{"formula": "SmCoAsO", "sg": "P4/nmm, #129", "xc": "r²SCAN", "heat of formation [eV per atom]": -1.95}
{"formula": "natroxalate (disodium oxalate)", "xc": "r²SCAN", "net spin moment [μB per atom]": 0.00}